At the PBEsol level, wurtzite-type AlN with beryllium substituted on 4.17% and germanium on 4.17% of the cation sites (zero stress, single Al44Be2Ge2N48 SQS, monodomain state) (remark: not checked against measurements) shows a piezoelectric stress constant e33 of 1.53 C/m2, a piezoelectric stress constant e31 of -0.61 C/m2, a piezoelectric stress constant e15 of -0.32 C/m2 and a clamped-film piezoelectric coefficient e31,f of -1.06 C/m2.
According to r2SCAN, wurtzite-type AlN with strontium substituted on 8.33% and silicon on 8.33% of the cation sites (zero stress, single Al40Sr4Si4N48 SQS, monodomain state) (remark: not checked against measurements) has a piezoelectric stress constant e33 of 1.21 C/m2, a piezoelectric stress constant e31 of -0.42 C/m2, a piezoelectric stress constant e15 of -0.38 C/m2 and a clamped-film piezoelectric coefficient e31,f of -0.81 C/m2.
At the PBEsol level, wurtzite-structure GaN with 33.3% of its cation sites occupied by Gd ((0001) film, -2% biaxial strain, one Ga32Gd16N48 SQS, single-domain) (remark: not checked against measurements) shows a piezoelectric stress constant e33 of 1.01 C/m2, a piezoelectric stress constant e31 of -0.72 C/m2, a piezoelectric stress constant e15 of -0.54 C/m2 and a clamped-film piezoelectric coefficient e31,f of -1.22 C/m2.
According to HSE06, wurtzite-structure GaN with 16.7% of its cation sites occupied by Sc (zero stress, single Ga40Sc8N48 SQS, monodomain state) (remark: not checked against measurements) has a piezoelectric stress constant e33 of 1.17 C/m2, a piezoelectric stress constant e31 of -0.47 C/m2, a piezoelectric stress constant e15 of -0.27 C/m2 and a clamped-film piezoelectric coefficient e31,f of -0.89 C/m2.
According to r2SCAN, wurtzite-structure AlN with 25% of its cation sites occupied by B (zero stress, single Al36B12N48 SQS, monodomain state) (remark: not checked against measurements) has a piezoelectric stress constant e33 of 1.00 C/m2, a piezoelectric stress constant e31 of -0.62 C/m2, a piezoelectric stress constant e15 of -0.12 C/m2 and a clamped-film piezoelectric coefficient e31,f of -0.91 C/m2.
At the r2SCAN+rVV10 level, wurtzite GaN with Zn on 16.7% of the cation sites and Ti on 16.7% of the cation sites (stress-free, one quasi-random Ga32Zn8Ti8N48 cell, single domain) (remark: not checked against measurements) shows a piezoelectric stress constant e33 of 0.97 C/m2, a piezoelectric stress constant e31 of -0.42 C/m2, a piezoelectric stress constant e15 of -0.23 C/m2 and a clamped-film piezoelectric coefficient e31,f of -0.76 C/m2.
At the r2SCAN+rVV10 level, wurtzite-structure GaN with 8.33% of its cation sites occupied by La (zero stress, single Ga44La4N48 SQS, monodomain state) (remark: not checked against measurements) shows a piezoelectric stress constant e33 of 0.92 C/m2, a piezoelectric stress constant e31 of -0.48 C/m2, a piezoelectric stress constant e15 of -0.38 C/m2 and a clamped-film piezoelectric coefficient e31,f of -0.77 C/m2.
At the r2SCAN+rVV10 level, dysprosium-doped ZrO2 in the polar Pca2_1 phase, Dy on 6.25% of cation sites with compensating V_O on 1.56% of O sites (stress-free, one Zr30Dy2O63 SQS, monodomain, 1 = long axis, 3 = polarization direction with fluorite as the nonpolar reference) (remark: not checked against measurements) shows a piezoelectric stress constant e33 of -1.55 C/m2, a piezoelectric stress constant e31 of -1.29 C/m2, a piezoelectric stress constant e32 of -1.82 C/m2, a piezoelectric stress constant e15 of -0.18 C/m2 and a piezoelectric stress constant e24 of 0.71 C/m2.
At the HSE06 level, wurtzite-structure AlN with 50% of its cation sites occupied by Y (zero stress, single Al24Y24N48 SQS, monodomain state) (remark: not checked against measurements) shows a piezoelectric stress constant e33 of 2.67 C/m2, a piezoelectric stress constant e31 of -0.78 C/m2, a piezoelectric stress constant e15 of -0.25 C/m2 and a clamped-film piezoelectric coefficient e31,f of -2.56 C/m2.
According to LDA, o-ZrO2:Si (Pca2₁, 6.25% of cations) with the dopants filling successive neighbouring cation planes stacked along [010] (zero stress, Zr30Si2O64 supercell, single domain, axis 1 ∥ long axis, axis 3 ∥ P (fluorite reference)) (remark: not checked against measurements) has a piezoelectric stress constant e33 of -2.51 C/m2, a piezoelectric stress constant e31 of -1.41 C/m2, a piezoelectric stress constant e32 of -1.95 C/m2, a piezoelectric stress constant e15 of -0.14 C/m2 and a piezoelectric stress constant e24 of 0.95 C/m2.
At the r2SCAN+rVV10 level, magnesium-doped Hf0.5Zr0.5O2 in the polar Pca2_1 phase, Mg on 3.12% of cation sites with compensating V_O on 1.56% of O sites ((001) layer strained biaxially by +1%, random alloy modelled by a single Zr16Hf15MgO63 SQS, no domain walls, long axis as 1 and polarization direction as 3, fluorite taken as the nonpolar reference) (remark: not checked against measurements) shows a piezoelectric stress constant e33 of -1.66 C/m2, a piezoelectric stress constant e31 of -2.01 C/m2, a piezoelectric stress constant e32 of -1.69 C/m2, a piezoelectric stress constant e15 of -0.36 C/m2 and a piezoelectric stress constant e24 of 0.59 C/m2.
At the PBEsol level, La-doped, O-deficient Pca2_1 HfO2 with La on 6.25% of cation sites and O vacancies on 1.56% (charge-compensating) plus 1.56% (uncompensated) of the O sites (stress-free, one Hf30La2O62 SQS, monodomain, 1 = long axis, 3 = polarization direction with fluorite as the nonpolar reference) (remark: not checked against measurements; the gap is narrow, which makes responses unsure) shows a piezoelectric stress constant e33 of -1.52 C/m2, a piezoelectric stress constant e31 of -1.55 C/m2, a piezoelectric stress constant e32 of -1.51 C/m2, a piezoelectric stress constant e15 of -0.27 C/m2 and a piezoelectric stress constant e24 of 0.61 C/m2.
At the r2SCAN level, gadolinium-doped HfO2 in the polar Pca2_1 phase, Gd on 6.25% of cation sites with compensating V_O on 1.56% of O sites ((111) layer strained biaxially by -2%, random alloy modelled by a single Hf30Gd2O63 SQS, no domain walls, long axis as 1 and polarization direction as 3, fluorite taken as the nonpolar reference) (remark: not checked against measurements) shows a piezoelectric stress constant e33 of -1.49 C/m2, a piezoelectric stress constant e31 of -1.17 C/m2, a piezoelectric stress constant e32 of -1.45 C/m2, a piezoelectric stress constant e15 of -0.16 C/m2 and a piezoelectric stress constant e24 of 0.69 C/m2.
According to PBEsol, wurtzite GaN with Be on 16.7% of the cation sites and Zr on 16.7% of the cation sites (stress-free, one quasi-random Ga32Be8Zr8N48 cell, single domain) (remark: not checked against measurements) has a piezoelectric stress constant e33 of 2.09 C/m2, a piezoelectric stress constant e31 of -0.61 C/m2, a piezoelectric stress constant e15 of -0.22 C/m2 and a clamped-film piezoelectric coefficient e31,f of -1.53 C/m2.
At the LDA level, wurtzite GaN with Ca on 8.33% of the cation sites and Si on 8.33% of the cation sites ((0001) film at -2% biaxial strain, one quasi-random Ga40Ca4Si4N48 cell, single domain) (remark: not checked against measurements) shows a piezoelectric stress constant e33 of 0.53 C/m2, a piezoelectric stress constant e31 of -0.58 C/m2, a piezoelectric stress constant e15 of -0.49 C/m2 and a clamped-film piezoelectric coefficient e31,f of -0.74 C/m2.
At the HSE06 level, polar orthorhombic (Pca21) ZrO2 with Sn on 6.25% of the cation sites and uncompensated vacancies on 3.12% of the O sites (stress-free, one quasi-random Zr30Sn2O62 cell, single domain, axis 1 the long one and 3 along the polarization as counted from fluorite) (remark: not checked against measurements) shows a piezoelectric stress constant e33 of -1.07 C/m2, a piezoelectric stress constant e31 of -2.03 C/m2, a piezoelectric stress constant e32 of -1.88 C/m2, a piezoelectric stress constant e15 of -0.43 C/m2 and a piezoelectric stress constant e24 of 0.60 C/m2.
At the r2SCAN+rVV10 level, polar orthorhombic (Pca21) Hf0.5Zr0.5O2 with Ca on 6.25% of the cation sites and compensating vacancies on 3.12% of the O sites (stress-free, one quasi-random Hf15Zr15Ca2O62 cell, single domain, axis 1 the long one and 3 along the polarization as counted from fluorite) (remark: not checked against measurements) shows a piezoelectric stress constant e33 of -1.20 C/m2, a piezoelectric stress constant e31 of -0.90 C/m2, a piezoelectric stress constant e32 of -1.57 C/m2, a piezoelectric stress constant e15 of -0.14 C/m2 and a piezoelectric stress constant e24 of 0.60 C/m2.
At the HSE06 level, wurtzite-type GaN with beryllium substituted on 25% and hafnium on 25% of the cation sites (zero stress, single Ga24Be12Hf12N48 SQS, monodomain state) (remark: not checked against measurements) shows a piezoelectric stress constant e33 of 1.88 C/m2, a piezoelectric stress constant e31 of -0.15 C/m2, a piezoelectric stress constant e15 of 0.01 C/m2 and a clamped-film piezoelectric coefficient e31,f of -0.99 C/m2.
At the LDA level, ZrO2 in space group Pca2₁ (No. 29) (monodomain (101) film at a biaxial strain of 0%, Voigt axes set with 1 on the long axis and 3 on the polarization vector counted from the fluorite structure) (remark: not checked against measurements) shows a piezoelectric stress constant e33 of -1.78 C/m2, a piezoelectric stress constant e31 of -1.21 C/m2, a piezoelectric stress constant e32 of -1.72 C/m2, a piezoelectric stress constant e15 of -0.19 C/m2 and a piezoelectric stress constant e24 of 0.77 C/m2.
According to HSE06, wurtzite AlN doped with 8.33% Y on the cation sites, with the dopants aligned in continuous columns along the c axis (Al44Y4N48 supercell, cell relaxed to zero stress, no domain walls) (remark: not checked against measurements) has a piezoelectric stress constant e33 of 1.57 C/m2, a piezoelectric stress constant e31 of -0.63 C/m2, a piezoelectric stress constant e15 of -0.38 C/m2 and a clamped-film piezoelectric coefficient e31,f of -1.12 C/m2.
At the r2SCAN level, wurtzite-structure AlN with 8.33% of its cation sites occupied by Sc ((0001) film, -1% biaxial strain, one Al44Sc4N48 SQS, single-domain) (remark: not checked against measurements) shows a piezoelectric stress constant e33 of 1.47 C/m2, a piezoelectric stress constant e31 of -0.67 C/m2, a piezoelectric stress constant e15 of -0.36 C/m2 and a clamped-film piezoelectric coefficient e31,f of -1.15 C/m2.
At the r2SCAN+rVV10 level, polar orthorhombic (Pca21) HfO2 with Be on 3.12% of the cation sites and compensating vacancies on 1.56% of the O sites ((111) film at +2% biaxial strain, one quasi-random Hf31BeO63 cell, single domain, axis 1 the long one and 3 along the polarization as counted from fluorite) (remark: not checked against measurements) shows a piezoelectric stress constant e33 of -1.74 C/m2, a piezoelectric stress constant e31 of -2.36 C/m2, a piezoelectric stress constant e32 of -1.63 C/m2, a piezoelectric stress constant e15 of -0.24 C/m2 and a piezoelectric stress constant e24 of 0.58 C/m2.
At the PBEsol level, polar orthorhombic Hf0.5Zr0.5O2 (S.G. 29, Pca21), 1.56% O site vacancies, uncompensated (stress-free, one Hf16Zr16O63 SQS, monodomain, 1 = long axis, 3 = polarization direction with fluorite as the nonpolar reference) (remark: not checked against measurements) shows a piezoelectric stress constant e33 of -1.61 C/m2, a piezoelectric stress constant e31 of -1.44 C/m2, a piezoelectric stress constant e32 of -1.56 C/m2, a piezoelectric stress constant e15 of -0.22 C/m2 and a piezoelectric stress constant e24 of 0.72 C/m2.
According to r2SCAN, wurtzite-type AlN containing Ge at 18.8% of cation sites and charge-balancing cation vacancies at 6.25% of cation sites (zero stress, single Al36Ge9N48 SQS, monodomain state) (remark: not checked against measurements) has a piezoelectric stress constant e33 of 1.41 C/m2, a piezoelectric stress constant e31 of -0.57 C/m2, a piezoelectric stress constant e15 of -0.29 C/m2 and a clamped-film piezoelectric coefficient e31,f of -0.96 C/m2.